DFT results

When the removal of one surface atom as AuF(g) on initially bare Au(111), after adsorbing 27.5 F per nm² (0.87 nm² cell) is calculated with RPBE//r2SCAN+rVV10 (remark: not checked against measurements; a rebuilt layer, which a real surface needn't reach; an upper bound), the energy of removal at the most favourable site found, using surface ligands where any are needed is 1.97 eV.

We ran rev-vdW-DF2//r2SCAN+rVV10 on the removal of one surface atom as H2O(g) on SnO2(110) (rutile, initially clean) + 7.0 HF(ads) per nm² (1.29 nm² cell) (remark: not checked against measurements; an upper bound; sensitive to the slab's thickness) and found that its energy of removal at the most favourable site found, using surface ligands where any are needed is 0.86 eV.

When the removal of one surface atom as Ag(g) on initially clean Ag(111) after adsorption of 6.9 Br atoms per nm² (0.86 nm² cell) is calculated with r2SCAN+rVV10 (remark: not checked against measurements; a rebuilt layer, which a real surface needn't reach; an upper bound), the energy of removal at the most favourable site found, using surface ligands where any are needed is 3.16 eV.

When the removal of one surface atom as H2O(g) on initially clean, siloxane-terminated α-quartz SiO2(0001) surface after adsorption of 4.9 HF molecules per nm² (1.44 nm² cell) is calculated with RPBE//r2SCAN+rVV10 (remark: not checked against measurements; a rebuilt layer, which a real surface needn't reach; an upper bound), the energy of removal at the most favourable site found, using surface ligands where any are needed is 0.93 eV.

When the removal of one surface atom as GaF(g) on bare GaAs(110) following fluorine adsorption, 22.2 × 10¹⁴ cm⁻² F added (1.35 nm² cell) is calculated with RPBE//r2SCAN+rVV10 (remark: not checked against measurements; a rebuilt layer, which a real surface needn't reach; an upper bound), the energy of removal at the most favourable site found, using surface ligands where any are needed is 0.79 eV.

When the removal of one surface atom as SiF4(g) on Si(111), with one F on each top Si atom, after adsorbing 5.2 F per nm² (1.15 nm² cell) is calculated with HSE06//r2SCAN+rVV10 (remark: not checked against measurements; a rebuilt layer, which a real surface needn't reach; an upper bound), the energy of removal at the most favourable site found, using surface ligands where any are needed is 1.41 eV.

When the removal of one surface atom as H2O(g) on initially bare bixbyite In2O3(111) surface at hydrogen coverage of 6.8 atoms nm⁻² (1.78 nm² cell) is calculated with RPBE//r2SCAN+rVV10 (remark: not checked against measurements; a rebuilt layer, which a real surface needn't reach; an upper bound; electrons probably enter the slab's conduction band, so it's sensitive to the cell and method), the energy of removal at the most favourable site found, using surface ligands where any are needed is 0.59 eV.

When the removal of one surface atom as SiH4(g) on H-saturated 4H-SiC(000-1) (one H on each topmost C) after 6.1 H/nm² of adsorption (0.98 nm² cell) is calculated with r2SCAN+rVV10 (remark: not checked against measurements; a rebuilt layer, which a real surface needn't reach; an upper bound; on the hexagonally stacked one of this polytype's two terraces), the energy of removal at the most favourable site found, using surface ligands where any are needed is 4.03 eV.

We ran r2SCAN+rVV10 on the removal of one surface atom as ZrF4(g) on restructured bare (001) surface of monoclinic ZrO2 following uptake of 16.8 HF per nm² (1.07 nm² cell) (remark: not checked against measurements; a rebuilt layer, which a real surface needn't reach; an upper bound) and found that its energy of removal at the most favourable site found, using surface ligands where any are needed is 3.25 eV.

When the removal of one surface atom as PO(g) on bare InP(110) following oxygen adsorption, 0.7 × 10¹⁴ cm⁻² O added (1.47 nm² cell) is calculated with HSE06//r2SCAN+rVV10 (remark: not checked against measurements; an upper bound; this coverage is unstable against its neighbours, or a lower structure was missed), the energy of removal at the most favourable site found, using surface ligands where any are needed is 3.14 eV.

When the removal of one surface atom as NH3(g) on bare NbN(100) following hydrogen adsorption, 10.3 × 10¹⁴ cm⁻² H added (0.78 nm² cell) is calculated with rev-vdW-DF2//r2SCAN+rVV10 (remark: not checked against measurements; a rebuilt layer, which a real surface needn't reach; an upper bound), the energy of removal at the most favourable site found, using surface ligands where any are needed is 1.71 eV.

We ran r2SCAN+rVV10 on the removal of one surface atom as ZrO2(g) on originally bare ZrN(100) in which 9.5 N per nm² were replaced by 2 O apiece (0.84 nm² cell) (remark: not checked against measurements; a rebuilt layer, which a real surface needn't reach; an upper bound; the slab may be too thin) and found that its energy of removal at the most favourable site found, using surface ligands where any are needed is 9.13 eV.

We ran rev-vdW-DF2//r2SCAN+rVV10 on the removal of one surface atom as RhCl3(g) on initially clean Rh(100) after adsorption of 7.0 Cl atoms per nm² (1.15 nm² cell) (remark: not checked against measurements; an upper bound; r2SCAN+rVV10's magnetism here may be an artefact) and found that its energy of removal at the most favourable site found, using surface ligands where any are needed is 6.41 eV.

We ran RPBE//r2SCAN+rVV10 on the removal of one surface atom as Ti(g) on reconstructed clean C54-TiSi2(001) after adsorption of 0.6 I per nm² (1.57 nm² cell) (remark: not checked against measurements; an upper bound) and found that its energy of removal at the most favourable site found, using surface ligands where any are needed is 6.44 eV.

When the removal of one surface atom as LaF3(g) on rearranged fluorinated (0001) surface of hexagonal La2O3, with F, after O → 2 F exchange at 3.3 O per nm² (1.20 nm² cell) is calculated with rev-vdW-DF2//r2SCAN+rVV10 (remark: not checked against measurements; a rebuilt layer, which a real surface needn't reach; an upper bound; the slab may be too thin), the energy of removal at the most favourable site found, using surface ligands where any are needed is 4.50 eV.

We ran RPBE//r2SCAN+rVV10 on the removal of one surface atom as GeH4(g) on (100) surface of Si0.5Ge0.5, reconstructed p(2×2) with buckled dimers and initially bare, after adsorbing 9.8 H per square nanometre (1.23 nm² cell) (remark: not checked against measurements; a rebuilt layer, which a real surface needn't reach; an upper bound; one random arrangement of the alloy) and found that its energy of removal at the most favourable site found, using surface ligands where any are needed is 2.24 eV.

We ran rev-vdW-DF2//r2SCAN+rVV10 on the removal of one surface atom as H2O(g) on amorphous Si2N2O surface carrying 1.7 NH2, 3.4 OH and 3.4 NH per nm², with 3.4 HCl per nm² adsorbed (1.18 nm² cell) (remark: not checked against measurements; a rebuilt layer, which a real surface needn't reach; an upper bound; one patch of a glass that a learned potential made; the starting surface has a lower form) and found that its energy of removal at the most favourable site found, using surface ligands where any are needed is 1.34 eV.

When the removal of one surface atom as Nb(g) on initially bare Nb(110), after adsorbing 1.1 O per nm² (0.92 nm² cell) is calculated with rev-vdW-DF2//r2SCAN+rVV10 (remark: not checked against measurements; an upper bound), the energy of removal at the most favourable site found, using surface ligands where any are needed is 8.35 eV.

We ran rev-vdW-DF2//r2SCAN+rVV10 on the removal of one surface atom as H2O(g) on amorphous HfO2 with 6.7 OH/nm² after adsorption of 6.7 HCl/nm² (1.20 nm² cell) (remark: not checked against measurements; a rebuilt layer, which a real surface needn't reach; an upper bound; one patch of a glass that a learned potential made) and found that its energy of removal at the most favourable site found, using surface ligands where any are needed is 1.08 eV.

When the removal of one surface atom as CCl2(g) on diamond(100) slab with Cl surface coverage of 15.8 atoms per square nanometre, built from the bare (2×1) surface with symmetric dimers (1.01 nm² cell) is calculated with r2SCAN+rVV10 (remark: not checked against measurements; a rebuilt layer, which a real surface needn't reach; an upper bound; r2SCAN+rVV10's magnetism here may be an artefact), the energy of removal at the most favourable site found, using surface ligands where any are needed is 6.43 eV.

We ran RPBE//r2SCAN+rVV10 on the removal of one surface atom as Ta(g) on initially clean Ta(110) after adsorption of 13.0 O atoms per nm² (0.92 nm² cell) (remark: not checked against measurements; an upper bound) and found that its energy of removal at the most favourable site found, using surface ligands where any are needed is 7.43 eV.

We ran HSE06//r2SCAN+rVV10 on the removal of one surface atom as MgF2(g) on hydroxylated MgO(111) with 13.1 of its 13.1 bridging OH groups per nm² replaced by F (0.92 nm² cell) (remark: not checked against measurements; an upper bound) and found that its energy of removal at the most favourable site found, using surface ligands where any are needed is 6.22 eV.

We ran rev-vdW-DF2//r2SCAN+rVV10 on the removal of one surface atom as SrCl2(g) on SrO-terminated tetragonal SrTiO3 (001), bare before modification, with 5.0 O/nm² substituted by 2 Cl each (1.21 nm² cell) (remark: not checked against measurements; a rebuilt layer, which a real surface needn't reach; an upper bound) and found that its energy of removal at the most favourable site found, using surface ligands where any are needed is 3.03 eV.

When the removal of one surface atom as IrO3(g) on initially clean Ir(100) after adsorption of 10.2 O atoms per nm² (1.18 nm² cell) is calculated with rev-vdW-DF2//r2SCAN+rVV10 (remark: not checked against measurements; a rebuilt layer, which a real surface needn't reach; an upper bound), the energy of removal at the most favourable site found, using surface ligands where any are needed is 4.32 eV.